DFT results

[r2SCAN+rVV10 shifted to the HSE06 gap] BaAg2SiTeS3 [P1]: n(589 nm) at 32° from the b axis = 2.58, index of refraction at 18° to the a-axis for a wavelength of 589 nm = 2.75, n (λ = 589 nm, E at 53° to c) = 2.81
[r2SCAN+U shifted to the HSE06 gap] LiCrSnF6 [P312]: ordinary index n_o at 589 nm (E ⊥ c) = 1.70, refractive index n_c at 589 nm = 1.71